Calculated properties

When neutral Vac_Pt in CdPtF6 in R-3 (supercell size: 32 atoms, reference: pure elements) is calculated with SevenNet-0 (machine-learned potential), the energy of formation is 9.32 eV.
We ran GGA-PBE on neutral Hg_Cd in CdHgTe2 in P3m1 (supercell size: 36 atoms, reference: pure elements) and found that its energy of formation is 0.61 eV.